Calculated properties

amorphous In-Ga oxide (In:Ga = 2:1), O atom (bonded to 3 In at 2.04 to 2.31 Å), defect-free, quenched sample 3 | LAK on r2SCAN geometries (remark: such values missed their lab check; a learned potential made the glass) | C_Q(¹⁷O) 5.12 MHz
cubic GaP (F-43m, No. 216), lattice Ga atom given an initial recoil energy, bonded to 4 P, 144-atom cell at 0 K, kicked along [-1 0.15 0.55], 46° from pointing at a bonded neighbour, on a line that passes 1.1 Å from the P atom 4.4 Å ahead, one trajectory after a recoil of 27.1 eV | r2SCAN molecular dynamics | E_kin of the PKA at 5.22 fs 26.11 eV | E_kin of the PKA at 7.88 fs 24.98 eV | E_kin of the PKA at 11.99 fs 22.95 eV | E_kin of the PKA at 17.75 fs 20.86 eV | E_kin of the PKA at 26.87 fs 18.01 eV | E_kin of the PKA at 39.2 fs 9.19 eV
Si vacancy with added 2 H near the interface of SiO2 on the polar faces of 4H-SiC, 0.7 Å into the 4H-SiC from interface 1, the Si face, (0001), of 4H-SiC against SiO2 | hybrid DFT (HSE06) (remark: one site in one model; the passivant doesn't stay bonded at the defect; the defect moves or rebonds away from this site; its depth differs with its charge) | net magnetic moment (spin only) in charge state +2 0.00 μB
[TiCl(OH)4(H2O)]²⁻(aq), octahedral, doublet | ωB97M-V/SMD//B3LYP-D4 with 12 explicit outer waters | total charge on the outer waters from IAO population analysis -0.67 e